With r2SCAN, we obtain for Pt3RhTa (space group C2/c, No. 15) a plasma frequency of 3.27 eV, an rms Fermi velocity ⟨v_F²⟩^(1/2) of 2.47 ×10⁵ m/s, a resistivity–mean free path product (ρλ) of 13.1 ×10⁻¹⁶ Ω m², a smallest intraband plasma frequency of 2.74 eV, a largest intraband plasma frequency of 3.70 eV and a ρ0λ along the best axis of 10.7 ×10⁻¹⁶ Ω m².
With r2SCAN+rVV10, we obtain for Cu2Te3Zr (space group P2_1/m, No. 11) an absorptive part of the interband relative permittivity at 0.5 eV of 8.2, an absorptive part of the interband relative permittivity at 0.75 eV of 7.6, an absorptive part of the interband relative permittivity at 1 eV of 3.5, an absorptive part of the interband relative permittivity at 1.25 eV of 3.9, an absorptive part of the interband relative permittivity at 1.5 eV of 5.0 and an absorptive part of the interband relative permittivity at 2 eV of 9.2.